DFT results

When C diffusion along the coincidence interface of Cu(111) with N-terminated WC-type TaN(0001) (matched at 4:3 surface cells, rotated by 30°, TaN strained by -0.6% and -0.6%) is calculated with GGA-PBEsol (remark: the same calculation in r2SCAN missed its lab check; an idealized interface), the energy barrier for interstitial carbon migration parallel to [-101] is 1.11 eV and the energy barrier for interstitial carbon migration parallel to [1-21] is 1.11 eV. When C diffusion along the Σ11 (332)[1-10] symmetric tilt grain boundary in bcc Mo is calculated with GGA-PBEsol (remark: the same calculation in r2SCAN missed its lab check), the energy barrier for interstitial carbon migration parallel to [1-10] is 2.25 eV and the energy barrier for interstitial carbon migration parallel to [11-3] is 1.27 eV. We ran RPBE on C diffusion along the Σ13 (431)[-111] symmetric tilt grain boundary in fcc Cu (remark: the same calculation in r2SCAN missed its lab check) and found that its energy barrier for interstitial carbon migration parallel to [-111] is 0.70 eV and its energy barrier for interstitial carbon migration parallel to [2-57] is 0.98 eV.